Computed values

Crystal, System, Functional, Remark, C_Q(¹⁷O) [MHz]
low-density amorphous InGaZnO4 (5.24 g/cm³), "O atom (bonded to 1 In, 1 Ga and 1 Zn at 1.83 to 2.07 Å), defect-free, quenched sample 5", HSE06 on r2SCAN geometries, such values missed their lab check; a learned potential made the glass, 5.23